monoclinic ZrO2 (P2_1/c), Ga_Zr–V_O pair, charge +2, spin 1/2, on the O site with 3 Zr at a mean 2.09 Å, about C1 symmetry, nucleus: Zr with 7 O at 2.03 to 2.68 Å, 2.68 Å from the atom with the most spin by DFT-HSE06 (remark: the isotropic part lacks core polarization) → ⁹¹Zr dipolar hyperfine term T (A∥ = a_iso + 2T) 0.19 MHz